Calculated properties

zirconium trialuminide [Pm-3m, cubic], O_i-V_Zr pair / PBEsol + defect scattering theory (remark: not checked against measurements) / residual resistivity in the dilute limit: 17.9 μΩ cm per at.%
Mo(110)/wz-Al0.67Sc0.33N(0001)/Mo(110) heterostructure under short-circuit conditions, 8 cation planes thick, ordered alloy with zigzag chains of the rarer cation, bcc Mo strained to fit the film, abrupt single-domain model, with 1/3 N removed and 1/3 O added for each outermost cation at its top interface, polarized toward the top interface / TASK on r2SCAN+rVV10 geometries (remark: not checked against measurements) / shift of the top interface's electron barrier from the stoichiometric interface's: -0.62 eV
breaking of the Si-N bond by F⁻(aq) in silicon nitride modeled as the cluster SiF3-NHSi(NH2)3, 3 extra explicit H2O, [etchant] = 1 M, associative pathway / r2SCAN-D4/SMD//B3LYP-D4 (remark: this method missed its lab check; ωB97M-V's Si-N barriers are far below those from measured etch rates) / Gibbs energy barrier at 25 °C (largest rise from the reactants or any minimum reached first): 38.5 kJ/mol / log10 of the Eyring rate per bond in s⁻¹ (25 °C, 1 mol/L of etchant): 6.0
reaction Ir(C2H4)2(acac)* → Ir(C2H4)2* + acac* on Ir(111) precovered with 2.5 acac per nm², 1.61 nm² cell, acac: acetylacetonate / rev-vdW-DF2 (remark: this method missed its lab check on clean surfaces' barriers; the barrier may be far too high, as the path may not begin at the reactant's lowest pose) / activation barrier from the adsorbed reactant: 1.45 eV / energy of the transition state relative to the gas-phase reactant: 0.55 eV
SiH2(NEt2)2 adsorbed on Ge(100)-(2×1), with one H on each dimer atom, non-dissociative adsorption, θ = 0.39 nm⁻² / ωB97M-V//r2SCAN+rVV10 (remark: not checked against measurements) / adsorption energy (negative if bound): -0.77 eV
[Zr(C7H4O3)(H2O)6]2+ cation in aqueous media, square antiprismatic, singlet, ligand bound by 1 carboxyl O and 1 phenolic O; ligand, in any protonation state: salicylate / ωB97M-V/SMD//B3LYP-D4 with no outer waters / HOMO energy: -8.725 eV / LUMO energy (may be a diffuse state): 0.308 eV / continuum solvation energy: -1021.8 kJ/mol / dipole moment (about the center of mass): 29.23 D
monoclinic HfO2 [P21/c], Al on Hf's site next to Al on Hf's site, net spin 2 μB at charge +2 and 1 μB at charge +1 / HISS + one-dimensional multiphonon theory with HSE06 coupling (remark: the same atoms are lower as another defect; the host also self-traps holes; from an extrapolated curve; such values missed their lab check badly, and real capture can be far faster) / direct multiphonon capture cross-section at 300 K (hole capture at charge +1): 4.2e-18 cm²
reaction C6H6* → cyclo[CCHCHCHCHCH]* + H* on Si-terminated Mo3Si(110) precovered with 17.7 Si per nm², in-plane cell area 1.35 nm² / optB88-vdW//rev-vdW-DF2 (remark: not checked against measurements; the surface itself rearranges; the layer rearranges into a lower form than its reference; the search may have missed a lower arrangement of the layer) / reaction energy (each species adsorbed separately): -0.02 eV